First-principles data

Within r2SCAN, VWNi2 in P2_1/m is found to have a density of 11.77 g/cm³ and an energy above competing phases of 52 meV/atom.